Simulation summary

| formula | space group | case | method | remark | result |
|---|---|---|---|---|---|
| TaAgCu2 | I4/mmm | on the lattice of TaRuCu2 | DFT-r2SCAN | - | electronic density of states near the Fermi level (within about 0.2 eV) 0.751 states/eV per atom; average Fermi velocity 3.370 10⁵ m/s; directionally averaged bare plasma frequency 4.771 eV; ab-plane unscreened plasma frequency 5.372 eV; ħω_p,c 3.248 eV; direction-averaged ρλ 9.735 10⁻¹⁶ Ω m² |
| orthorhombic V5Zn | Cmmm | using the V5Au cell parameters | r2SCAN+SOC | - | electronic density of states near the Fermi level (within about 0.2 eV) 1.001 states/eV per atom |
| Au2Cu2SnSb | I4mm | +2% biaxial strain in the (001) plane | r2SCAN-L | - | electronic density of states near the Fermi level (within about 0.2 eV) 0.291 states/eV per atom |
| orthorhombic Zr3Ga5 | Pmmm | - | DFT-PBEsol | - | electronic density of states near the Fermi level (within about 0.2 eV) 0.491 states/eV per atom; G_VRH 64.85 GPa; Young's modulus (Voigt–Reuss–Hill average) 162.8 GPa; Poisson's ratio (Voigt–Reuss–Hill average) 0.255; polycrystalline P-wave velocity 5.181 km/s; aggregate shear-wave velocity V_S 2.970 km/s |
| MoP2 | Cmc21 | +1% biaxial strain in the (100) plane | DFT-r2SCAN | - | electronic density of states near the Fermi level (within about 0.2 eV) 0.155 states/eV per atom; E_strained − E_unstrained 3.683 meV/atom; average in-plane normal stress (+ tensile, − compressive) 3.935 GPa |
| cubic Zr2WAu | Fm-3m | - | WC | - | electronic density of states near the Fermi level (within about 0.2 eV) 0.782 states/eV per atom; average Fermi velocity 3.950 10⁵ m/s |
| NaBaNb2O6 | P4/mmm | - | DFT-r2SCAN | - | electronic density of states near the Fermi level (within about 0.2 eV) 0.182 states/eV per atom |
| cubic ZrPtCoAl | F-43m | - | DFT-r2SCAN | not the ground state | electronic density of states near the Fermi level (within about 0.2 eV) 0.210 states/eV per atom; average Fermi velocity 4.293 10⁵ m/s; spin polarization ratio near the Fermi energy 61.81 %; highest spin moment of any atom 1.753 μB |
| orthorhombic SnPbSi | Imm2 | using the SnGeSi cell parameters | AM05 | - | electronic density of states near the Fermi level (within about 0.2 eV) 0.176 states/eV per atom |
| rhombohedral CdTlSbTe | R3m | - | DFT-PBEsol | - | electronic density of states near the Fermi level (within about 0.2 eV) 0.044 states/eV per atom |
| orthorhombic Pd5Ag3 | Cmmm | ε = +1.6% along [010], all other strain components zero | DFT-r2SCAN | - | electronic density of states near the Fermi level (within about 0.2 eV) 0.736 states/eV per atom; E_strained − E_unstrained 2.126 meV/atom; σ (uniaxial, tension positive) 2.796 GPa |
| V3Zn | P4/mmm | on the lattice of V3Al | DFT-PBEsol | - | electronic density of states near the Fermi level (within about 0.2 eV) 0.954 states/eV per atom; average Fermi velocity 2.620 10⁵ m/s; directionally averaged bare plasma frequency 4.387 eV; ab-plane unscreened plasma frequency 4.686 eV; ħω_p,c 3.718 eV; direction-averaged ρλ 8.595 10⁻¹⁶ Ω m² |